First-principles data

formula & space group & method & total magnetic moment per atom [μB per atom] \\
\hline
Na4Sn3S8 & C2/c & r2SCAN+rVV10 & 0.00 \\